Computed values

crystal	symmetry	theory	result
Rb2MgBrCl3	Immm	r²SCAN+rVV10	formation energy -2.18 eV per atom
ZrCuAuAl	P6_3mc, No. 186	r²SCAN	states at the Fermi level 0.45 per eV per atom